Computed values

HISS predicts that a regular O atom (as a self-trapping site) near the interface of SiO2 on the polar faces of 4H-SiC (model 3) (1.1 Å into the amorphous SiO2 from interface 1, the Si face, (0001), of 4H-SiC against SiO2, at a site bonded to 2 Si, Fermi level at the VBM of 4H-SiC) (remark: one site in one model; not checked against measurements) has a relative formation energy at q = 0, referenced to the neutral site as built of 0.00 eV.
r2SCAN gives a regular In atom (as a self-trapping site) near the interface of amorphous HfO2 on amorphous In3GaZn2O8 (6.2 Å into the amorphous In3GaZn2O8 from interface 2, at a site bonded to 4 O, Fermi level at the VBM of amorphous In3GaZn2O8) (remark: one site in one model; not checked against measurements) a relative formation energy at q = 0, referenced to the neutral site as built of 0.00 eV.
HSE06 gives a regular O atom (as a self-trapping site) near the interface of amorphous Al2O3 on amorphous InGa3Zn2O8 (0.1 Å into the amorphous InGa3Zn2O8 from interface 1, at a site bonded to 1 Al + 1 Ga, Fermi level at the VBM of amorphous InGa3Zn2O8) (remark: one site in one model; not checked against measurements) a relative formation energy at q = 0, referenced to the neutral site as built of 0.00 eV.